First-principles data

formula	space group	case	theory	remark	electron band mass [m_e]
CuBS2	P21	-0.75% uniaxial strain along [001]	v2-sregTM	-	0.94
AgAuN2O6	P2	at 8 GPa	LDA	-	1.81
hexagonal lithium peroxide	-	-	GLLB-SC	-	1.02
cadmium metastannate (CdSnO3)	R32	-	LDA	-	0.15
Li2PbF6	P-31m	-	r²SCAN	-	0.90
MgS	P3m1	-	r2SCAN+rVV10	-	0.27
C16H4Cl4N4	P-1	+1% biaxial strain in the (010) plane	HSE06+D3(BJ)	-	5.13
C4H6O2	Fdd2	at 8 GPa	r²SCAN	-	1.40
C16H12O2	P2_1/c	-	r2SCAN+D3(BJ)	doubtful: the cell isn't fully relaxed	4.57
Hg3GeO4	P1	+1.5% biaxial strain in the (100) plane, other dimensions held	LDA	-	0.59
PbCd2SSe2	Imm2	-	BEEF-vdW	-	0.32
C6H8Cl6Cu2N4	P-1	-	r2SCAN+D3(BJ)	not the ground state; doubtful	2.82
Na2LiPSe4	I-4	-	r²SCAN	-	0.73
CuMnO2	P-1	+1% biaxial strain in the (001) plane	GGA-PBEsol	-	0.84
YRhH6	R-3m	-	GGA-PBEsol	-	0.51
SnSi7C8	R3m	+1% biaxial strain in the (0001) plane	GFN1-xTB (tight binding)	-	0.76